* (021)-oriented BeSiAsP surface [Pmm2]: DFT (r2SCAN) (remark: may be polar) γ_surf 1.27 J m-2
* (120)-oriented CeMnO3 surface [Pnma]: DFT (r2SCAN) γ_surf 1.24 J m-2
* (10-17)-oriented LuScPdB3C3Bi surface [R3]: DFT (r2SCAN) γ_surf 1.42 J m-2
* (10-12)-oriented PbAs2O6 surface [P-31m]: DFT (r2SCAN) γ_surf 0.58 J m-2
* CoIr2SeS3 [R-3m], (10-11) surface: r2SCAN+rVV10 γ_surf 1.54 J m-2
* Hg2Ta2O7 [Fd-3m], (211) surface: DFT (r2SCAN) γ_surf 1.12 J m-2
* GaGeP [P3m1], (01-18) surface: DFT (r2SCAN) (remark: may be polar) γ_surf 0.99 J m-2
* CdZnGe2P4 [I-4], (121) surface: DFT (r2SCAN) γ_surf 0.82 J m-2
* (11-20)-oriented Y2S3 surface [P6_3/m]: DFT (r2SCAN) (remark: may be polar) γ_surf 0.59 J m-2
* Rh2Ga9 [I4/m], (001) surface: DFT (r2SCAN) γ_surf 0.57 J m-2
* BaCu2Ga2 [I4/mmm], (112) surface: DFT (r2SCAN) γ_surf 0.80 J m-2
* (01-13)-oriented Hg2In4Pb3 surface [P-3m1]: DFT (r2SCAN) γ_surf 0.29 J m-2
* (100)-oriented ordered Cs2.5Rb0.5InBiAs surface [C2/m]: r2SCAN+rVV10 γ_surf 0.17 J m-2
* (130)-oriented RbPrZnS3 surface [Cmcm]: r2SCAN+rVV10 γ_surf 0.46 J m-2
* (010)-oriented Ga2Te3 surface [Cc]: r2SCAN+rVV10 γ_surf 0.43 J m-2
* (104)-oriented Rb3Zn4As4Br surface [P4/mmm]: DFT-PBEsol γ_surf 0.37 J m-2
* CaZrTa2O2N4 [P1], (001) surface: DFT (r2SCAN) γ_surf 1.58 J m-2
* (331)-oriented Mg2PtGa surface [F-43m]: DFT (r2SCAN) γ_surf 0.70 J m-2
* (031)-oriented Be6B2S surface [Immm]: DFT (r2SCAN) γ_surf 1.12 J m-2
* (31-3)-oriented CaCO3 surface [Cc]: DFT (r2SCAN) γ_surf 0.81 J m-2; vs expt.: CaCO3 (R-3c): surface energy = 0.23 J/m² (single crystal, solid-vapour)
* (331)-oriented MgAgAs surface [F-43m]: DFT (r2SCAN) γ_surf 0.46 J m-2
* (110)-oriented ordered Ga2Te1.5Se1.5 surface [P1]: r2SCAN+rVV10 (remark: may be polar) γ_surf 0.52 J m-2
* Cu3AlGeS5 [P1], (121) surface: DFT (r2SCAN) (remark: may be polar) γ_surf 0.55 J m-2
* (0001)-oriented Zr surface [R-3m]: r2SCAN+D4 γ_surf 1.74 J m-2; vs expt.: Zr (α (hcp), P63/mmc): mean surface energy = 1.9 J/m²